DFT results

Crystal & Space group & Method & Formation energy [eV per atom] \\
\hline
BaMn2N2 & C2/c & DFT (r2SCAN) & -0.67 \\
gallium hafnium oxide (Ga$_{2}$HfO$_{3}$) & Pc & DFT (r2SCAN) & -2.45 \\
ScTeI$_{7}$ & P6$_{3}$/mmc & r²SCAN+rVV10 & -0.53 \\
calcium aluminum oxide (CaAlO$_{2}$) & P1 & DFT (r2SCAN) & -2.96 \\
barium bismuth tin oxide (Ba$_{3}$BiSnO$_{4}$) & P4/nmm & DFT (r2SCAN) & -2.09 \\
Ba-Al-Sn compound BaAlSn$_{3}$ & Cm & DFT (r2SCAN) & -0.41 \\
titanium tungsten boride (Ti$_{5}$WB$_{9}$) & Cmcm & DFT (r2SCAN) & -1.01 \\
double perovskite Nd$_{2}$MgTiO$_{6}$ & - & DFT (r2SCAN) & -3.52 \\
SrTiO2(TeO3) & P21/c & DFT (r2SCAN) & -2.46 \\
barium zirconium oxide (Ba$_{3}$ZrO$_{5}$) & Immm & DFT (r2SCAN) & -3.18 \\
NaFeO(SeO$_{3}$) & P2$_{1}$2$_{1}$2$_{1}$ & r²SCAN+U+rVV10 & -1.43 \\
zinc zirconium oxide (ZnZrO$_{3}$) & Pca2$_{1}$ & DFT (r2SCAN) & -2.84 \\